Q: What does HSE06-D3(BJ)//r²SCAN+rVV10 with a ωB97M-V cluster correction give for the reaction SiH2Cl2(g) → SiH2Cl* + Cl* (dissociative adsorption; SiH2Cl goes to the Ge atom and Cl to the Sn atom) at neighbouring atoms of two dimers in one row (bare Ge and bare Sn) on 2×1-reconstructed Ge(001), otherwise H-terminated (2.56 nm² cell) (remark: r2SCAN+rVV10 missed its lab check on barriers)?
A: The activation barrier relative to the adsorbed state is 0.63 eV, the transition-state energy relative to the separated reactants is -0.05 eV, the reverse activation barrier Ea(rev) is 1.79 eV and the overall reaction barrier, maximum energy rise from any state to a subsequent state is 0.63 eV.

Task: estimate the RPBE//rev-vdW-DF2 result for the reaction 45/13 ZrAl3(s) + Al(CH3CH(CH2)CH3)3(g) → 37/13 Al4C3(s) + 45/13 ZrC(s) + 27/2 H2(g) (remark: this method missed its lab check, putting depositions too far uphill).
Answer: electronic energy of reaction 4.98 eV, ΔG_rxn (200 °C, each gas at 1 bar) -4.55 eV, ΔG_rxn (300 °C, each gas at 1 bar) -5.89 eV and ΔG_rxn (400 °C, each gas at 1 bar) -7.28 eV